Computed values

Within r2SCAN+U+rVV10, Al$_2$CrCl$_8$ (Pca2$_1$) is found to have a dE_g/dP of -140 meV/GPa, a theoretical band-gap deformation potential dE_g/d ln V of 1.55 eV, a theoretical change in the smallest direct energy gap per unit volumetric strain of 1.53 eV, a volume dependence of the magnetic moment, ∂ln m/∂ln V of 0.02 and a bulk modulus −V(∂P/∂V) of 11.1 GPa. MgZrS$_3$ (P2$_1$/m) was studied in r²SCAN, where its m$_e$*[010] equals 0.32 m_e, its effective mass m$_n$* for electrons 12° away from [10−1] equals 2.6 m_e and its effective mass m$_n$* for electrons 7° away from [101] equals 4.1 m_e.